crystal	case	method	remark	result
rutile germanium dioxide	fluorine–vacancy complex (F_{O}–V_{O}), charge 0, spin 1/2, about C2v symmetry, nucleus: Ge with 4 O at 1.87 to 1.99 Å, with the most spin, mean of 2 alike	HSE	the isotropic part lacks core polarization	principal ⁷³Ge hyperfine value (smallest in size) -831 MHz; principal ⁷³Ge hyperfine value (middle in size) -831 MHz; principal ⁷³Ge hyperfine value (largest in size) -844 MHz
ligand-exchange intermediate for ZrF4(g) + TiCl4(g) → ZrClF3(g) + TiCl3F(g)	singlet, with both the old and the new bonds	PW6B95-D3(BJ)//ωB97X-D3(BJ)	not checked against measurements	enthalpy at 298 K relative to the separated reactants -33.3 kJ/mol
reaction RhCl(CO)2* + Si* → Rh(CO)2* + SiCl* on Si-terminated MnP-type RhSi(011) (axes b < a < c) precovered with 12.6 Si per nm²	1.58 nm² cell	rev-vdW-DF2	this method missed its lab check on clean surfaces' barriers; the search may have missed a lower arrangement of the layer	energy of the transition state less that on the clean surface, both relative to the gas 0.59 eV
single Co adatom on Al(111) with Pt in a quarter of its top layer	-	r2SCAN+rVV10	this method missed its lab check on metal adatoms; a lower site may have been missed; the adatom is metastable, as it's lower once it enters or rearranges the surface; functionals disagree on its spin; the added element's arrangement is assumed	adsorption energy from the free atom (negative if bound) -2.973 eV